We ran harmonic transition-state theory on rev-vdW-DF2 on the reaction Ru(Me-amd)2(CO)2* → Ru(CH3NC(CH3)NCH2)(Me-amd)(CO)2* + H* on Ru(0001) precovered with 5.0 CH3 per nm² (1.59 nm² cell, Me-amd: N,N'-dimethylacetamidinate) (remark: this method missed its lab check on clean surfaces' barriers; may be too fast, as any rise to the separated fragments isn't counted) and found that its log10 of the forward rate constant in s⁻¹ at 200 °C is 8.7, its log10 of the forward rate constant in s⁻¹ at 300 °C is 9.6 and its log10 of the forward rate constant in s⁻¹ at 400 °C is 10.2. We ran harmonic transition-state theory on optB88-vdW//rev-vdW-DF2 on Si$_2$H$_6$(ads) → 2 SiH$_3$(ads) on Mo(110) with 3.6 preadsorbed Br atoms per nm² (supercell area of 1.12 nm²) (remark: the same calculation in rev-vdW-DF2 missed its lab check on clean surfaces' barriers; an adsorbate has partly split; it may split as it lands; the barrier may be far too high, as the path may not begin at the reactant's lowest pose; only an estimate, as no saddle converged) and found that its log10 of the forward rate constant in s⁻¹ at 200 °C is 8.8, its log10 of the forward rate constant in s⁻¹ at 300 °C is 9.5 and its log10 of the forward rate constant in s⁻¹ at 400 °C is 10.0. We ran harmonic transition-state theory on rev-vdW-DF2 on the reaction CN* → C* + N* on Ir(111) precovered with 5.8 N per nm² (1.03 nm² cell) (remark: this method missed its lab check on clean surfaces' barriers; the barrier may be too high, as the path starts above the reactants' lowest state) and found that its log10 of the forward rate constant in s⁻¹ at 200 °C is -16.4, its log10 of the forward rate constant in s⁻¹ at 300 °C is -11.4, its log10 of the forward rate constant in s⁻¹ at 400 °C is -8.0 and its log10(k$_{rev}$/s⁻¹) at 300 °C, per site at unit coverages is 0.0. We ran harmonic transition-state theory on rev-vdW-DF2 on the reaction Al(C2H5)2(EtCp)* → Al(C2H5)(EtCp)* + C2H5* on Al-terminated RuAl(100) (remark: this method missed its lab check on barriers; an adsorbate's ring lies on the surface, and has nearly left its metal) and found that its log10 of the forward rate constant in s⁻¹ at 200 °C is 5.3, its log10 of the forward rate constant in s⁻¹ at 300 °C is 6.8 and its log10 of the forward rate constant in s⁻¹ at 400 °C is 7.8. We ran harmonic transition-state theory on RPBE//rev-vdW-DF2 on the reaction Rh(cod)(Cp)* + O* → Rh(cod)* + cyclo[CH(O)CHCHCHCH]* on Rh(100) (cod: 1,5-cyclooctadiene) (remark: the path may rise further; the barrier may be too low, as DFT didn't follow the whole path; only an estimate, as no saddle converged) and found that its 200 °C forward rate constant per site at unit coverages, log10(k/s⁻¹) is 6.7, its 300 °C forward rate constant per site at unit coverages, log10(k/s⁻¹) is 7.7, its 400 °C forward rate constant per site at unit coverages, log10(k/s⁻¹) is 8.4 and its log10(k$_{rev}$/s⁻¹) at 300 °C, per site at unit coverages is -0.3. When the AlCl3* + CuI* → AlCl3I* + Cu* step on the (001) facet of the η2 phase of CuAl with Al/Cu termination, Miller indices referred to axes b < c < a is calculated with harmonic transition-state theory on optB88-vdW//rev-vdW-DF2 (remark: the same calculation in rev-vdW-DF2 missed its lab check on barriers; the barrier may be too low, as DFT didn't follow the whole path), the 200 °C forward rate constant per site at unit coverages, log10(k/s⁻¹) is -3.6, the 300 °C forward rate constant per site at unit coverages, log10(k/s⁻¹) is -0.8, the 400 °C forward rate constant per site at unit coverages, log10(k/s⁻¹) is 1.2 and the log10(k$_{rev}$/s⁻¹) at 300 °C, per site at unit coverages is 4.7. We ran harmonic transition-state theory on RPBE//rev-vdW-DF2 on Al(C$_2$H$_5$)$_3$F* splitting into Al(C$_2$H$_5$)$_2$F* and C$_2$H$_5$* on the (110) facet of D0₂₃-ZrAl$_3$, Al-terminated and found that its log10 of the forward rate constant in s⁻¹ at 200 °C is 8.5, its log10 of the forward rate constant in s⁻¹ at 300 °C is 9.3, its log10 of the forward rate constant in s⁻¹ at 400 °C is 10.0 and its log10(k$_{rev}$/s⁻¹) at 300 °C, per site at unit coverages is 7.0. We ran harmonic transition-state theory on optB88-vdW//rev-vdW-DF2 on the reaction H2O* + O* → 2 OH* on Ni-terminated δ-Ni2Si(100) (axes b < a < c) precovered with 15.3 Si per nm² (supercell area of 1.05 nm²) (remark: the same calculation in rev-vdW-DF2 missed its lab check on clean surfaces' barriers; a lower minimum lies just before the saddle) and found that its 200 °C forward rate constant per site at unit coverages, log10(k/s⁻¹) is 13.0, its 300 °C forward rate constant per site at unit coverages, log10(k/s⁻¹) is 13.1 and its 400 °C forward rate constant per site at unit coverages, log10(k/s⁻¹) is 13.1. We ran harmonic transition-state theory on RPBE//rev-vdW-DF2 on the reaction SiCl3N(C(CH3)(NCH3))(CH3)* → SiCl2N(C(CH3)(NCH3))(CH3)* + Cl* on Ni/Si-terminated NiSi(010) (axes b < a < c) (remark: a lower, chelated state may have been missed; may include a sideways shift of the top layer, which this method favours; the saddle is mainly another motion than the bond's breaking) and found that its log10 of the forward rate constant in s⁻¹ at 200 °C is 2.5, its log10 of the forward rate constant in s⁻¹ at 300 °C is 4.3 and its log10 of the forward rate constant in s⁻¹ at 400 °C is 5.5. When the surface reaction cyclo[C(CH$_3$)(NCH$_3$)N(CH$_3$)SiH](ads) → cyclo[C(CH$_3$)(NCH$_3$)N(CH$_3$)Si](ads) + H(ads) on Co(0001) is calculated with harmonic transition-state theory on optB88-vdW//rev-vdW-DF2 (remark: the same calculation in rev-vdW-DF2 missed its lab check on barriers; no saddle was found on the path), the log10 of the forward rate constant in s⁻¹ at 200 °C is 13.0, the log10 of the forward rate constant in s⁻¹ at 300 °C is 13.1, the log10 of the forward rate constant in s⁻¹ at 400 °C is 13.1 and the log10(k$_{rev}$/s⁻¹) at 300 °C, per site at unit coverages is 9.9. We ran harmonic transition-state theory on rev-vdW-DF2 on the CCCC(C)O* → CCCCC* + O* step on the (101) face of Al/Cu-terminated θ-CuAl$_2$ (remark: this method missed its lab check on barriers; the surface itself rearranges) and found that its log10 of the forward rate constant in s⁻¹ at 200 °C is 4.5, its log10 of the forward rate constant in s⁻¹ at 300 °C is 6.1, its log10 of the forward rate constant in s⁻¹ at 400 °C is 7.2 and its log10(k$_{rev}$/s⁻¹) at 300 °C, per site at unit coverages is -3.1. When Cl loss from adsorbed AlCl3 to give AlCl2* and Cl* on the Al/Rh termination of RhAl(110) after preadsorption of 3.0 PF3/nm² (slab cell with a surface area of 1.01 nm²) is calculated with harmonic transition-state theory on r2SCAN+rVV10//rev-vdW-DF2 (remark: the same calculation in rev-vdW-DF2 missed its lab check on clean surfaces' barriers; the layer rearranges into a higher form than its reference, and a lower one may exist; no saddle was found on the path; may be too fast, as any rise to the separated fragments isn't counted), the log10 of the forward rate constant in s⁻¹ at 200 °C is 12.4, the log10 of the forward rate constant in s⁻¹ at 300 °C is 12.6, the log10 of the forward rate constant in s⁻¹ at 400 °C is 12.8 and the log10(s$_r$) at 300 °C, with s$_r$ the reactive sticking coefficient without blocking by the layer is 0.0. When the reaction CH3CHOH* → CH2CHOH* + H* on Pt(111) is calculated with harmonic transition-state theory on rev-vdW-DF2 (remark: this method missed its lab check on barriers), the log10 of the forward rate constant in s⁻¹ at 200 °C is 6.0, the log10 of the forward rate constant in s⁻¹ at 300 °C is 7.1, the log10 of the forward rate constant in s⁻¹ at 400 °C is 7.9 and the log10(k$_{rev}$/s⁻¹) at 300 °C, per site at unit coverages is 5.1. We ran harmonic transition-state theory on optB88-vdW//rev-vdW-DF2 on the reaction CH3CCHC(CH3)O* → CH3CCHCCH3* + O* on Al-terminated NiAl(100) (remark: the same calculation in rev-vdW-DF2 missed its lab check on barriers; a lower path, on which other bonds change too, may exist) and found that its log10 of the forward rate constant in s⁻¹ at 200 °C is 10.0, its log10 of the forward rate constant in s⁻¹ at 300 °C is 10.5, its log10 of the forward rate constant in s⁻¹ at 400 °C is 10.9 and its log10(k$_{rev}$/s⁻¹) at 300 °C, per site at unit coverages is -2.7. When the rearrangement of Hf(NH$_3$)Cl* into Hf(HCl)(NH$_2$)* on the Hf/N termination of HfN(100) is calculated with harmonic transition-state theory on r2SCAN+rVV10//rev-vdW-DF2 (remark: the same calculation in rev-vdW-DF2 missed its lab check on barriers; the path's real top is probably higher; probably too high; only an estimate, as no saddle converged; a reactant or product has no intact minimum), the log10 of the forward rate constant in s⁻¹ at 200 °C is -4.7, the log10 of the forward rate constant in s⁻¹ at 300 °C is -1.6 and the log10 of the forward rate constant in s⁻¹ at 400 °C is 0.6.